DFT results

- amorphous In-Ga-Zn-O (In:Ga:Zn = 2:1:1), Zn atom (bonded to 4 O; 3.95 Å from the defect) at an O vacancy holding two H (charge 0; as two H on metals; the missing O was bonded to 1 In, 1 Ga and 2 Zn; nearest metals In at 1.9 Å, Ga at 2.0 Å, Zn at 2.1 Å, Zn at 2.2 Å and Zn at 3.6 Å): HSE06 on r2SCAN geometries (remark: such values missed their lab check; a learned potential made the glass) nuclear quadrupole coupling constant C_Q of ⁶⁷Zn 35.8 MHz
- Pca2₁ Hf0.5Zr0.5O2 with 12.5% Ti on the cation sites, (001)-oriented film at +2% biaxial strain, single Hf14Zr14Ti4O64 special quasirandom structure: r2SCAN+rVV10 effective coordination number of oxygen 3.2, mean bond distance of O to its bonded neighbours 2.113 Å